Q: What does SG4 give for orthorhombic Lu2 S2 Te1 (Immm, #71)?
A: The mean electronic relative permittivity is 7.342 and the long-wavelength refractive index (mean over directions) is 2.710.

Task: estimate the HSE03 result for monoclinic Au1 La1 S2 (C2/m, #12).
Answer: calculated smallest direct gap 2.354 eV